We ran optB88-vdW//r²SCAN+rVV10 on the reaction [C3H2N2]H* + Ru(EtCp)2 → [C3H2N2]Ru(EtCp)* + EtCpH (Ru(EtCp)2 = bis(ethylcyclopentadienyl)ruthenium) at a full inhibitor layer of imidazole (bound by imidazole → C3H3N2* + ½ H2; 6.1 per nm²), less one molecule per cell, on clean Cu(111) surface (1.48 nm² supercell) (remark: not checked against measurements; a spectator ligand has slipped on or left its metal) and found that its reaction energy (from the separated reactants to the adsorbed products) is 2.62 eV.
When the reaction [C3H5O]* + Ru(tmm)(CO)3 → [C3H5O]Ru(tmm)(CO)2* + CO (Ru(tmm)(CO)3 = tricarbonyl(trimethylenemethane)ruthenium) at a full inhibitor layer of acetone (bound by acetone → C3H5O* + ½ H2; 3.4 per nm²) on bare TiN(100) (1.78 nm² cell) is calculated with r²SCAN+rVV10 (remark: not checked against measurements), the reaction energy (from the separated reactants to the separated products) is 1.51 eV.
We ran rev-vdW-DF2//r²SCAN+rVV10 on the reaction Si-H* + Ru(tmm)(CO)3 → Si-Ru(CO)3(tmm·H)* (Ru(tmm)(CO)3 = tricarbonyl(trimethylenemethane)ruthenium) on Si(100)-(2×1) surface with one OH and one H per dimer and all OH groups aligned on one side of the row (1.18 nm² supercell) (remark: not checked against measurements) and found that its reaction energy (from the separated reactants to the adsorbed products) is -0.65 eV.
When the reaction Mo(C6H6)2 → C12H11Mo* + H* (by C-H scission) at a full inhibitor layer of butanethiol (bound by BuSH → C4H9S* + ½ H2; 6.1 per nm²), less one molecule per cell, on clean W(110) surface (1.48 nm² supercell) is calculated with optB88-vdW//r²SCAN+rVV10 (remark: not checked against measurements; a structure isn't fully relaxed; the inhibitors move aside, over an unknown barrier; the reference layer relaxed to a lower form), the reaction energy (from the separated reactants to the adsorbed products) is 1.04 eV.
When the reaction C6H13S* → C6H13* + S* at a full inhibitor layer of hexanethiol (bound by HexSH → C6H13S* + ½ H2; 5.9 per nm²) on clean Mo(110) surface (1.54 nm² supercell) is calculated with rev-vdW-DF2//r²SCAN+rVV10 (remark: r2SCAN+rVV10 missed its lab check on layers' densities and losses; the products may lie far above their lowest places), the reaction energy (to the adsorbed products) is 0.11 eV.
We ran optB88-vdW//r²SCAN+rVV10 on the reaction C7H15F3NSi* → CH2* + C6H13F3NSi* at a full inhibitor layer of (dimethylamino)dimethyl(3,3,3-trifluoropropyl)silane (bound by SiMe2(C2H4CF3)(NMe2) → SiC7H15NF3* + ½ H2; 1.9 per nm²) on bare Ru(0001) (1.57 nm² cell) (remark: r2SCAN+rVV10 missed its lab check on layers' densities and losses; the products may lie far above their lowest places) and found that its reaction energy (to the adsorbed products) is -0.14 eV.
When the reaction [C4H9S]* + MoCl5 → Cl* + [C4H9S]MoCl4 at a full inhibitor layer of butanethiol (bound by BuSH + OH* → C4H9S* + H2O; 3.8 per nm²) on disordered RuO2/Ru(0001) with 3.8 OH nm⁻², a stand-in for ruthenium's native oxide (1.57 nm² supercell) is calculated with r²SCAN+rVV10 (remark: not checked against measurements; its electronic state is in doubt; one patch of a glass that a learned potential made), the reaction energy (from the separated reactants to the adsorbed products) is -1.33 eV.
We ran optB88-vdW//r²SCAN+rVV10 on the reaction MoCl5 → MoCl4* + Cl* at a full inhibitor layer of ethanol (bound by EtOH + OH* → C2H5O* + H2O; 4.5 per nm²), less one molecule per cell, on hydroxylated m-ZrO2(-111) surface (4.5 bridging OH/nm²) (1.33 nm² supercell) (remark: not checked against measurements; in the adsorbed product the ligand only bridges to the surface; other bonds change too) and found that its reaction energy (from the separated reactants to the adsorbed products) is -2.67 eV.
When the reaction O-H* + MoO2Cl2 → O-MoO2Cl* + HCl at a full inhibitor layer of bis(dimethylamino)dimethylsilane (bound by SiMe2(NMe2)2 + H* → SiC4H12N* + C2H7N; 1.7 per nm²) on amorphous HfO2 with 6.7 OH per nm² (1.19 nm² cell) is calculated with r²SCAN+rVV10 (remark: not checked against measurements; a structure isn't fully relaxed; one patch of a glass that a learned potential made), the reaction energy (from the separated reactants to the adsorbed products) is -0.92 eV.
We ran r²SCAN+rVV10 on the reaction Ru(tmm)(CO)3 → Ru(tmm)(CO)2* + CO (Ru(tmm)(CO)3 = tricarbonyl(trimethylenemethane)ruthenium) at a full inhibitor layer of butylphosphonic acid (bound by BuPO3H2 + OH* → PC4H10O3* + H2O; 4.7 per nm²), less one molecule per cell, on a-Ta2O5 (4.7 OH/nm²) (1.27 nm² supercell) (remark: not checked against measurements; a surface atom is drawn up, over an unknown barrier; one patch of a glass that a learned potential made; the reference layer relaxed to a lower form; the slab has a lower form) and found that its reaction energy (from the separated reactants to the separated products) is 2.51 eV.
When the reaction MoOCl4* + H2 → MoHCl4(OH)* on amorphous MoO3 with 4.1 OH per nm² (a model of molybdenum's native oxide), carrying the product of O-H* + MoCl5 → O-MoCl4* + HCl (with that O pulled off the surface) (1.46 nm² supercell) is calculated with optB88-vdW//r²SCAN+rVV10 (remark: not checked against measurements; one patch of a glass that a learned potential made; the precursor's own reaction is doubtful), the reaction energy (from the separated reactants to the adsorbed products) is 0.97 eV.
We ran optB88-vdW//r²SCAN+rVV10 on the reaction HfCl4 → HfCl3* + Cl* at a full inhibitor layer of butanethiol (bound by BuSH → C4H9S* + H*; 3.6 per nm²), less one molecule per cell, on clean CoSi2(111) surface with Si-Co-Si trilayer termination (1.10 nm² supercell) (remark: not checked against measurements) and found that its reaction energy (from the separated reactants to the adsorbed products) is -0.81 eV.